Task: estimate the r²SCAN result for LaN₃Y₂ (P4/nmm).
Answer: E_form -1.8 eV/atom

Q: What does r²SCAN give for K₅Na₂₄ (I-43m)?
A: The E_form is 0.0 eV/atom.

Task: estimate the r²SCAN result for Ti14W4B4C17 (R-3m).
Answer: E_form -0.8 eV/atom

Q: What does r2SCAN+rVV10 give for LuYS3 (Pnma)?
A: The E_form is -2.4 eV/atom.

Q: What does r²SCAN give for ZnGa5HfN7 (C222)?
A: The E_form is -0.7 eV/atom.

Q: What does r2SCAN+rVV10 give for CsN₅ScZr₃ (R3m)?
A: The E_form is -1.8 eV/atom.

Task: estimate the r2SCANh result for AlO₄V (P3₁21).
Answer: E_form -2.8 eV/atom

Task: estimate the r2SCAN+U+rVV10 result for Cr₃Fe₂O₁₂ (P2₁/c).
Answer: E_form -1.6 eV/atom

Q: What does r2SCAN+rVV10 give for BLi (P6₃/mmc)?
A: The E_form is -0.2 eV/atom.

Q: What does r2SCAN+rVV10 give for F₈Li₂Mg₃ (P4₃2₁2)?
A: The E_form is -3.5 eV/atom.

Q: What does r²SCAN give for Ba₄Li₂O₁₂Si₄Te (I-42m)?
A: The E_form is -3.0 eV/atom.

Q: What does r2SCAN+rVV10 give for In (Cmcm)?
A: The E_form is 0.0 eV/atom.